First-principles data

Calculations on ZrTiCuGa (F-43m) with r²SCAN yield a number of electrons in occupied 4s states per Ga atom of 1.2, a band center ε_4s − E_F of occupied Ga states of -7.00 eV, a number of electrons in occupied 4p states per Ga atom of 2.7 and a band center ε_4p − E_F of occupied Ga states of -2.68 eV. Calculations on Tl2CrBr4 (I4/mmm) with r2SCAN+U+rVV10 yield a N(E_F) with SOC of 0.11 per eV per atom. With r2SCAN+rVV10, we obtain for the 155Gd Mössbauer spectrum of K₂GdCl₅ (Pnma) a Gd Mössbauer isomer shift with respect to a source in SmPd₃ of 0.57 mm/s, an electric quadrupole interaction parameter eQV_zz for gadolinium of -3.36 mm/s, a Gd-site V_zz of -7.64 ×10²¹ V/m² and an EFG asymmetry parameter η at the Gd site of 0.49. With r²SCAN, we obtain for Ru₂MnSi (P4/mmm) a free-carrier plasma energy without interband screening of 3.57 eV, a lowest bare plasma energy over all polarisations of 3.50 eV, a lowest plasmon energy ħω_pl of 20.85 eV, an absorptance averaged over the solar spectrum in the opaque limit of 47 %, a daylight transmittance of a 10 nm film of 20 % and a hyperbolic spectral bandwidth Δ(ħω) of 0.00 eV. With r2SCAN+rVV10, we obtain for Sr₂SnGeTe₄ (P2/m) a number of electrons in occupied 5s states per Sn atom of 1.9, an occupied Sn 5s band center relative to the valence band maximum of -5.39 eV, a number of electrons in occupied 5p states per Sn atom of 1.8, a number of electrons in occupied 4s states per Ge atom of 2.0, an occupied Ge 4s band center relative to the valence band maximum of -7.00 eV and a number of electrons in occupied 4p states per Ge atom of 1.9. With r2SCAN+rVV10, we obtain for B1 lead(II) telluride a conduction-band effective mass of 0.19 m_0. As measured, it has an electron mass of 0.21 m_e (halite, density-of-states). Calculations on SrGaSiH (P3m1) with r²SCAN yield a Ga–H nearest-neighbor distance of 1.74 Å, a Ga–Si nearest-neighbor distance of 2.46 Å and a Sr–H nearest-neighbor distance of 2.46 Å. With r²SCAN, we obtain for IrZnGe₂ (Cmcm) a mean atomic volume of 16.0 Å3/atom. With r2SCAN+rVV10, we obtain for TaNiSe₃ (Ama2) a density of states at the Fermi energy of 0.49 per eV per atom. With r²SCAN, we obtain for Pd₃Sn₂As (Cmc2₁) a number of electrons in occupied 4s states per As atom of 1.7, a band center ε_4s − E_F of occupied As states of -11.71 eV, a number of electrons in occupied 4p states per As atom of 3.5 and a band center ε_4p − E_F of occupied As states of -4.16 eV. Calculations on SrLa₃Pd₈ (P3m1) with r²SCAN yield a formation enthalpy of -0.74 eV atom⁻¹. Calculations on SrCa₂MgNi (P4/mmm) with r²SCAN yield a number of interstitial electrons per formula unit of 0.33. Calculations on Cu₂C₅NH₄SBr (Pc) with r²SCAN yield a splitting of the top two valence bands of 0.01 eV. With r²SCAN, we obtain for Mg2Co2Ga (P4/mbm) an incompressibility of 94 GPa. Calculations on BaMo₂(P₂O₇)₂ (C2/c) with r2SCAN+U yield a conduction-band effective mass at 5° from the a axis of 3.3 m_0, a m_e* (5° from c*) of 3.8 m_0 and an electron effective mass along b of 4.6 m_0. Calculations on Ca5Au2N4 (P4/ncc) with r²SCAN yield a Bader partial charge averaged over Ca sites of 1.44 e, a Bader partial charge averaged over Au sites of -0.26 e and a Bader partial charge averaged over N sites of -1.67 e. With r2SCAN+rVV10, we obtain for Na₂Ga₂Te₃Se (C2) a number of electrons in occupied 4s states per Ga atom of 1.1, an occupied Ga 4s band center relative to the valence band maximum of -6.85 eV, a number of electrons in occupied 4p states per Ga atom of 1.9, a number of electrons in occupied 5s states per Te atom of 1.7, an occupied Te 5s band center relative to the valence band maximum of -10.50 eV and a number of electrons in occupied 5p states per Te atom of 4.5. With r²SCAN, we obtain for the 193Ir Mössbauer spectrum of ZrIr4Zn2Ga (P4/mmm) an Ir Mössbauer isomer shift with respect to iridium metal of -0.63 mm/s. Calculations on selenium monosulfide (Fddd) with r2SCAN+rVV10 yield a band gap pressure coefficient of -356 meV/GPa, a calculated ∂E_g/∂(ln V) of 1.87 eV, a calculated slope of the minimum direct gap vs. ln(V/V_0) of 1.26 eV and an inverse volume compressibility of 5.2 GPa. Calculations on Ra₂YCu₂CoO₇ (Pmmm) with r2SCAN+U yield a b-axis hole effective mass of 0.39 m_0 and a hole effective mass along [100] of 0.39 m_0. With r²SCAN, we obtain for La₈NiCu₂ (C2/m) a Cu quadrupolar coupling constant C_Q (absolute value) of 12.8 MHz and a frequency of the uppermost Cu NQR line of 6.54 MHz. Calculations on Y₂Co₂Ag (Cmmm) with r²SCAN yield an Ag-site V_zz of -5.80 ×10²¹ V/m² and an EFG asymmetry parameter η at the Ag site of 0.01. Calculations on W2O2(PO4)(P2O7) (P-1) with r2SCAN+U yield a Pugh's ratio B/G of 1.64, a compressional wave velocity of 4.45 km/s, a transverse elastic wave velocity v_t of 2.58 km/s, a mean acoustic wave velocity of 2.86 km/s, a Debye temperature of 349 K and a κ_ph,min of 0.90 W/(m·K). Calculations on K₂BaCeBr₈ (Pmmm) with r2SCAN+rVV10 yield a DOS effective mass m_d* of the conduction band of 15 m_0, a N_c at room temperature of 1.4e+21 cm⁻³, a ΔE to next CB of 0.00 eV, an effective mass of a hole (m*_h) of 1.2 m_0, a m_dh* of 1.5 m_0 and an effective DOS N_v (T = 300 K) of 4.5e+19 cm⁻³. With r²SCAN, we obtain for La₂Rh₃Bi₂ (I2₁3) a calculated E_gap of 0.00 eV. Calculations on Rb₂Tl₂PdO₆ (C2/m) with r²SCAN yield a C46 of 5.2 GPa. With r²SCAN, we obtain for CaIr₃Si₂ (Imma) a density of states at the Fermi energy of 0.30 per eV per atom. Calculations on Ca₂YHfP₄ (P2/m) with r²SCAN yield a Hf–P nearest-neighbor distance of 2.66 Å, an Y–P nearest-neighbor distance of 2.79 Å and a Ca–P nearest-neighbor distance of 2.85 Å. With r²SCAN, we obtain for YMg₂Pt₄Al (R-3m) an ε_2^inter(0.5 eV) of 69, an ε_2^inter(0.75 eV) of 69, an ε_2^inter(1 eV) of 45, an ε_2^inter(1.25 eV) of 31, an ε_2^inter(1.5 eV) of 26 and an ε_2^inter(2 eV) of 13. With r2SCAN+U, we obtain for MnV₂O₅ (Cmcm) a Mn-site V_zz of -0.52 ×10²¹ V/m², an EFG asymmetry parameter η at the Mn site of 0.65, a Mn quadrupolar coupling constant C_Q (absolute value) of 4.16 MHz, a frequency of the uppermost Mn NQR line of 1.17 MHz, a V-site V_zz of 4.38 ×10²¹ V/m² and an EFG asymmetry parameter η at the V site of 0.70. With r²SCAN, we obtain for Bi₂Cu₂O₂SeS (P4mm) a C11 of 160 GPa, a C12 of 65.6 GPa, a C13 of 62.5 GPa, a C33 of 109 GPa, a C44 of 28.3 GPa and a C66 of 46.3 GPa. Calculations on RbAgSeO₄ (P6₃) with r²SCAN yield a DOS effective mass m_d* of the conduction band of 0.48 m_0, a N_c at room temperature of 8.4e+18 cm⁻³, a ΔE to next CB of 1.14 eV, an effective mass of a hole (m*_h) of 4.0 m_0, a m_dh* of 14 m_0 and an effective DOS N_v (T = 300 K) of 1.3e+21 cm⁻³.